{"compound": "Cs6K3AlSb4", "space_group": "P63/mmc", "system": "(10-12) surface", "method": "RPBE", "remark": "relaxed again to a volume 15% larger than its try's", "energy of carbon adsorption with the revised Perdew–Burke–Ernzerhof (RPBE) functional [eV]": 4.19}
{"compound": "W8Cr", "space_group": "R-3", "system": "(2-1-13) surface", "method": "RPBE", "energy of carbon adsorption with the revised Perdew–Burke–Ernzerhof (RPBE) functional [eV]": 0.70, "energy of oxygen adsorption with the revised Perdew–Burke–Ernzerhof (RPBE) functional [eV]": -1.63, "RPBE adsorption energy difference E_ads(C) − E_ads(O) [eV]": 2.33}
{"compound": "Ni12P5", "space_group": "I4/m", "system": "(101) surface", "method": "RPBE", "energy of carbon adsorption with the revised Perdew–Burke–Ernzerhof (RPBE) functional [eV]": 2.274, "CH3 adsorption energy (RPBE) [eV]": 0.47, "RPBE adsorption energy of C relative to that of CH3 [eV]": 1.80}
{"compound": "tetragonal Rh2CoSn (112)", "space_group": "I4/mmm, no. 139", "method": "RPBE", "remark": "relaxed again to a c axis 13% longer than its try's", "energy of carbon adsorption with the revised Perdew–Burke–Ernzerhof (RPBE) functional [eV]": 1.913, "CH3 adsorption energy (RPBE) [eV]": 0.98, "RPBE adsorption energy of C relative to that of CH3 [eV]": 0.94}